DFT results

Q: What does LDA give for Ag₃NaSe₄Zr (P-43m, #215) (-2% (111) biaxial strain)?
A: The energy relative to the unstrained structure is 2.069 meV per atom and the avg. in-plane stress (+ = tension) is -0.657 GPa.

Q: What does r²SCAN give for SnSiGe2 (P3m1) (+3% biaxial strain in the (0001) plane, other dimensions held)?
A: The energy relative to the unstrained structure is 20.94 meV per atom and the avg. in-plane stress (+ = tension) is 4.344 GPa.

Task: estimate the WC result for Li3N (Pm-3m) (-1% uniaxial strain along [001]).
Answer: energy relative to the unstrained structure 0.501 meV per atom and uniaxial normal stress (compression negative) -1.113 GPa

Task: estimate the PBEsol result for CdPb₂S₃ (Immm, #71) (+4.5% (001) biaxial strain).
Answer: energy relative to the unstrained structure 31.68 meV per atom and avg. in-plane stress (+ = tension) 4.529 GPa